| formula | system | method | remark | highest filled level relative to the wurtzite phase's (aligned at the anions) [eV] | lowest empty level relative to the wurtzite phase's (aligned at the anions) [eV] |
|---|---|---|---|---|---|
| zinc blende GaN co-doped with 8.33% Be and 8.33% Si on the cation sites | stress-free, one quasi-random Ga40Be4Si4N48 cell | HSE06 on r2SCAN+rVV10 geometries | not checked against measurements | -0.19 | -0.15 |
| zinc blende GaN co-doped with 12.5% Mg and 12.5% Ge on the cation sites | stress-free, one quasi-random Ga36Mg6Ge6N48 cell | HSE06 on r2SCAN+rVV10 geometries | not checked against measurements | -0.25 | -0.03 |
| rock salt Al0.75Sc0.25N with C on 4.17% of the anion sites and O on 4.17% of the anion sites | stress-free, one quasi-random Al36Sc12C2N44O2 cell | HSE06 on r2SCAN+rVV10 geometries | not checked against measurements | 0.36 | -0.54 |
| lithium and silicon co-doped AlN, hexagonal BN-like polymorph with planarity enforced, 2.08% and 4.17% of cation sites respectively | stress-free, one quasi-random Al45Si2LiN48 cell | HSE06 on r2SCAN+rVV10 geometries | not checked against measurements | 0.40 | 0.31 |
| layered hexagonal (held flat) Zn0.67Mg0.33O with Sc on 8.33% of the cation sites and compensating vacancies on 4.17% of the cation sites | stress-free, one quasi-random Zn26Mg16Sc4O48 cell | HSE06 on r2SCAN+rVV10 geometries | not checked against measurements | -0.07 | 0.08 |
| zinc blende AlN co-doped with 37.5% Mg and 12.5% Mo on the cation sites | stress-free, one quasi-random Al24Mg18Mo6N48 cell | HSE06 on r2SCAN+rVV10 geometries | not checked against measurements; an electronic state is unsure | -0.07 | 0.73 |